formula  space group  system  functional  remark  isotropic hyperfine parameter a(⁶⁹Ga) [MHz]  dipolar hyperfine coupling T(⁶⁹Ga) (A∥ = A_iso + 2T) [MHz]
wurtzite gallium nitride  P6_3mc  Mn_Ga-Al_Ga, charge +1, spin 3/2, about C1 symmetry, nucleus: Ga with 4 N at 1.93 to 2.00 Å, 3.22 Å from the atom with the most spin  PBEsol on HSE06 geometries  the isotropic part lacks core polarization  32.8  2.09